[r2SCAN with HSE06 band edges] AlVO4 (P-1), F on O's site, site 2i at 0.25 0.8 0.53, in the growth that favours it most (remark: further charges may be stable): formation energy with Fermi level at valence band top (charge +1) = -1.90 eV, formation energy with Fermi level at valence band top (charge 0) = 0.92 eV
[PBE0] HfZrO4 (No. 7), Al_Hf-Si_Hf associate, ordered mixed crystal (remark: the host may rearrange around Al_Hf–Si_Hf(+1)): transition level above valence band (+1/0) = 1.14 eV
[r2SCAN meta-GGA] layered perovskite BaLa2In2O7, (101) face, terminated by LaO2 over InO: outer atoms move out from slab middle (La) = -0.17 Å
[r2SCAN with HSE06 band edges] Cu2ZnSiTe2S2 (No. 5), point defect V_Cu, in the growth regime where the defect forms most readily: formation energy with Fermi level at valence band top (charge 0) = 0.78 eV, formation energy with Fermi level at valence band top (charge -1) = 0.85 eV
[r2SCAN meta-GGA] Pd5TlAs (No. 123), (100) face, terminated by a half layer of Pd2Tl over Pd3As: work function = 4.37 eV
[r2SCAN meta-GGA] AlB2-type CrB2 (P6/mmm), neutral B vacancy, B-rich: defect formation energy = 1.27 eV
[r2SCAN meta-GGA] SnGe (F-43m), (111) surface, ending in Sn over Ge: work function = 4.49 eV
[r2SCAN with HSE06 band edges] double perovskite Ba2YSbO6 (Fm-3m): p type limit above valence band = 0.71 eV, n type limit below conduction band = 1.63 eV
[r2SCAN+rVV10] Mg4TeSe3 (No. 160), neutral point defect V_Te, Te-rich conditions: defect formation energy = 3.20 eV
[r2SCAN meta-GGA] Ga4SnO8 (No. 12): volume = 11.6 Å³ per atom
[r2SCAN meta-GGA] Rb2In3 (No. 139), (110) face, terminated by a half layer of Rb over In, from the bulk band edges: electron affinity = 2.28 eV
[r2SCAN with HSE06 band edges] Rb2Cu2TiS4 (No. 132), point defect V_Ti (remark: further charges may be stable): unpaired electrons (charge +1) = 1, unpaired electrons (charge 0) = 4, unpaired electrons (charge -1) = 3, unpaired electrons (charge -2) = 2, unpaired electrons (charge -3) = 1